Relaxed structures from a DFT study of a free-standing 2.05 nm diameter [0001] nanowire of MoP (P-6m2); 73 atoms per repeat

They can include metastable forms, forms that only their symmetry keeps from distorting, and reference structures, such as a clean host or a free molecule. Many lattices were held, and may come from another functional.

A wire (37 Mo and 36 P atoms), relaxed in PBEsol:
73
Lattice="3.1801 0 0 0 30.8 0 0 -15.4 26.6736" pbc="T F F"
Mo 0 2.915 5.226
Mo 0 6.09 5.231
Mo 0 9.31 5.231
Mo 0 12.485 5.226
P 1.59 1.29 5.944
P 1.59 4.494 5.901
P 1.59 7.7 5.871
P 1.59 10.906 5.901
P 1.59 14.11 5.944
Mo 0 1.348 7.823
Mo 0 4.498 7.764
Mo 0 7.7 7.755
Mo 0 10.902 7.764
Mo 0 14.052 7.823
P 1.59 -0.328 8.702
P 1.59 2.925 8.726
P 1.59 6.106 8.716
P 1.59 9.294 8.716
P 1.59 12.475 8.726
P 1.59 15.728 8.702
Mo 0 -0.251 10.592
Mo 0 2.908 10.57
Mo 0 6.102 10.584
Mo 0 9.298 10.584
Mo 0 12.492 10.57
Mo 0 15.651 10.592
P 1.59 -1.908 11.482
P 1.59 1.319 11.507
P 1.59 4.498 11.488
P 1.59 7.7 11.49
P 1.59 10.902 11.488
P 1.59 14.081 11.507
P 1.59 17.308 11.482
Mo 0 -1.717 13.248
Mo 0 17.117 13.248
Mo 0 4.517 13.329
Mo 0 7.7 13.337
Mo 0 10.883 13.329
Mo 0 1.273 13.35
Mo 0 14.127 13.35
P 1.59 -0.343 14.279
P 1.59 2.902 14.267
P 1.59 6.101 14.26
P 1.59 9.299 14.26
P 1.59 12.498 14.267
P 1.59 15.742 14.279
Mo 0 -0.125 15.995
Mo 0 15.525 15.995
Mo 0 2.866 16.128
Mo 0 6.115 16.097
Mo 0 9.285 16.097
Mo 0 12.534 16.128
P 1.59 4.495 17.027
P 1.59 7.7 17.034
P 1.59 10.905 17.027
P 1.59 1.235 17.069
P 1.59 14.165 17.069
Mo 0 1.485 18.785
Mo 0 13.915 18.784
Mo 0 4.475 18.896
Mo 0 7.7 18.87
Mo 0 10.925 18.896
P 1.59 2.863 19.831
P 1.59 6.095 19.778
P 1.59 9.305 19.778
P 1.59 12.537 19.831
Mo 0 3.068 21.537
Mo 0 12.332 21.537
Mo 0 6.101 21.595
Mo 0 9.299 21.594
P 1.59 4.502 22.584
P 1.59 7.7 22.606
P 1.59 10.898 22.584

A wire (37 Mo and 36 P atoms, net moment 0.4 μB), relaxed in r2SCAN:
73
Lattice="3.1801 0 0 0 30.8 0 0 -15.4 26.6736" pbc="T F F"
Mo 0 2.875 5.139
Mo 0 12.526 5.14
Mo 0 6.076 5.163
Mo 0 9.325 5.163
P 1.59 4.462 5.821
P 1.59 7.7 5.792
P 1.59 10.938 5.821
P 1.59 1.247 5.869
P 1.59 14.154 5.869
Mo 0 4.471 7.702
Mo 0 7.7 7.698
Mo 0 10.929 7.702
Mo 0 1.288 7.769
Mo 0 14.112 7.77
P 1.59 -0.397 8.662
P 1.59 2.882 8.679
P 1.59 6.091 8.672
P 1.59 9.309 8.672
P 1.59 12.518 8.679
P 1.59 15.797 8.662
Mo 0 2.862 10.544
Mo 0 12.537 10.544
Mo 0 -0.328 10.567
Mo 0 6.086 10.559
Mo 0 9.313 10.559
Mo 0 15.727 10.567
P 1.59 -1.994 11.482
P 1.59 1.257 11.493
P 1.59 4.467 11.471
P 1.59 7.7 11.473
P 1.59 10.932 11.471
P 1.59 14.142 11.493
P 1.59 17.394 11.482
Mo 0 -1.812 13.257
Mo 0 4.488 13.328
Mo 0 7.7 13.337
Mo 0 10.912 13.328
Mo 0 17.212 13.256
Mo 0 1.205 13.357
Mo 0 14.195 13.357
P 1.59 -0.428 14.291
P 1.59 2.856 14.276
P 1.59 6.086 14.269
P 1.59 9.314 14.269
P 1.59 12.544 14.276
P 1.59 15.828 14.29
Mo 0 -0.191 16.017
Mo 0 15.591 16.016
Mo 0 6.101 16.123
Mo 0 9.299 16.123
Mo 0 2.817 16.156
Mo 0 12.583 16.156
P 1.59 1.166 17.109
P 1.59 4.464 17.062
P 1.59 7.7 17.069
P 1.59 10.936 17.062
P 1.59 14.234 17.109
Mo 0 1.434 18.831
Mo 0 13.967 18.83
Mo 0 7.7 18.923
Mo 0 4.435 18.951
Mo 0 10.965 18.951
P 1.59 6.075 19.838
P 1.59 9.325 19.838
P 1.59 2.81 19.899
P 1.59 12.59 19.899
Mo 0 3.013 21.615
Mo 0 12.387 21.614
Mo 0 6.084 21.674
Mo 0 9.316 21.674
P 1.59 4.459 22.659
P 1.59 7.7 22.686
P 1.59 10.941 22.659
